DFT results

r2SCAN+U gives tetragonal HfO6ScW (space group P42nm, no. 102) a me* of 2.90 mₑ.